| crystal | space group | functional | B0 [GPa] |
|---|---|---|---|
| MnPd2F8 | C2/c | r2SCAN+U | 30 |
| Mn2O3F | Amm2 | r2SCAN+U | 142 |